DFT results

Crystal; Symmetry; Case; Functional; Remark; Result
pristine am-InGaZnO4 surface; -; "Cl atom (in ClMoO2; bonded to Mo) of reacted MoO2Cl2 (split into ClMoO2 (on Ga and O) and Cl (on Zn)), coverage 0.86 per nm²"; r²SCAN+rVV10; "one small patch, and a learned potential made the glass; other products may be lower"; "bond length Cl-Mo 2.23 Å; height above the adsorbate-free surface's top heavy atom -0.1 Å"
non-crystalline In-Ga oxide of metal composition In:Ga = 1:2; -; "O atom (neighbours Ga at 1.85 Å (which has 4 O), Ga at 1.90 Å (3 O), Ga at 1.93 Å (4 O); 2.2 Å from the defect) at an O vacancy (charge 0; the missing O was bonded to 4 Ga; nearest metals Ga at 1.8 Å, Ga at 2.1 Å, Ga at 2.3 Å, Ga at 2.3 Å and Ga at 3.2 Å)"; r²SCAN ΔSCF; "not checked against measurements; a learned potential made the glass"; core-level O 1s binding-energy shift (relative to its element's mean in the defect-free film) 0.58 eV
the reaction cyclo[CH(SiI)CHCHCHCH]* → cyclo[CH(Si)CHCHCHCH]* + I* on Si-terminated CoSi2(111); -; -; r²SCAN+rVV10//rev-vdW-DF2; not checked against measurements; reaction energy (each species adsorbed separately) -0.56 eV
RuAl; Pm-3m; free-standing 0.78 nm thick (111) film, 9 atomic layers, both faces Al-terminated, with 6.5 H atoms/nm² adsorbed in an ordered layer on the top face; r2SCAN; this method missed its lab check on elements' work functions; work function (mean of the top and bottom faces) 4.68 eV
Cu at the (11-24)[1-100] symmetric tilt grain boundary in hcp Ru; -; one solute atom per 0.65 nm²; RPBE; the same calculation in r2SCAN missed its lab check; segregation energy from a substitutional site in bulk Ru (negative if bound) (most stable site) -0.60 eV
free-standing monolayer h-BN with a four-atom hole (one N and its three neighbours) whose 6 rim atoms each carry one H, plus one adsorbed Y atom; -; where it lands; r²SCAN+rVV10; this method missed its lab check; distance from the sheet's mid-plane 2.50 Å
hydroxylated α-Al2O3(0001), with 15.3 bridging OH per nm²; -; "Cl atom (in C3H7Cl2Si; bonded to Si; accepting an H bond from O; one of 2 alike) of the adsorbed product of the step O-H* + Si(nPr)Cl3 → O-Si(nPr)Cl2* + HCl, coverage 0.73 per nm²"; r²SCAN ΔSCF on r²SCAN+rVV10 geometries; "not checked against measurements; the product may have lower forms"; "core-level Cl 2p3/2 binding-energy shift (relative to Cl bonded to Si in gaseous Si(nPr)Cl3) -2.22 eV; initial-state part of the Cl 2p3/2 shift (relative to Cl bonded to Si in gaseous Si(nPr)Cl3) -1.31 eV; final-state (screening) part of the Cl 2p3/2 shift (relative to Cl bonded to Si in gaseous Si(nPr)Cl3) -0.91 eV"
Al(hfac)(CH3)2 adsorbed on Rh(111); -; hfac: hexafluoroacetylacetonate; rev-vdW-DF2; "a bond is so stretched that an adsorbate may be little more than its pieces; some starts fell apart, so it may be short-lived"; "zero-point energy change on adsorption -0.07 eV; net Bader charge on the adsorbate -0.31 e; work function change on adsorption (one adsorbate per 1.57 nm²) -0.08 eV; highest harmonic wavenumber of the adsorbate 3059 cm-1"
polar orthorhombic (Pca21) ZrO2 with Gd on 6.25% of the cation sites and compensating vacancies on 1.56% of the O sites; -; clamped to the polar phase's (001) plane at +3% biaxial strain, in its own lowest orientation, one quasi-random Zr30Gd2O63 cell; PBEsol; not checked against measurements; energy relative to the polar Pca21 film -22.4 meV per formula unit
interstitial O in amorphous In-Ga-Zn oxide (In:Ga:Zn = 1:1:2); -; at a site where it rests at charge 0 as a peroxide ion, with O bonded to Ga at 1.90 Å, In at 2.47 Å, and O bonded to Ga at 1.89 Å, Zn at 2.03 Å; HSE06; "a learned potential made the glass; not checked against measurements, and a related check on crystals missed; a single hole may be bound too weakly; one site in one model; a lower form of another sort isn't counted"; "transition level below conduction band (0/-1) -0.10 eV; transition level above valence band (0/-1) 2.66 eV"
O2 adsorbed on Si-terminated IrSi(011) (axes b < a < c); -; -; RPBE//rev-vdW-DF2; "the same calculation in rev-vdW-DF2 missed its lab check; some starts fell apart, so it may be short-lived"; "adsorption energy (negative if bound) -1.66 eV; formation energy (against H2O(g) and H2(g)) 3.06 eV"
Ga2O3 in the amorphous phase; -; "Ga atom (neighbours O at 1.87, 1.89, 2.01 and 2.04 Å; H at 1.65 Å; nearest metal Ga at 2.79 Å; 1.65 Å from the defect) at an O vacancy holding one H (charge +1; as H on metal; the missing O was bonded to 3 Ga; nearest metals Ga at 1.8 Å, Ga at 2.0 Å, Ga at 2.9 Å, Ga at 3.0 Å and Ga at 3.4 Å)"; r²SCAN ΔSCF; "not checked against measurements; a learned potential made the glass; without the cell's charged background, about 0.2 eV higher per unit of positive charge"; core-level Ga 2p binding-energy shift (relative to its element's mean in the defect-free film) 0.06 eV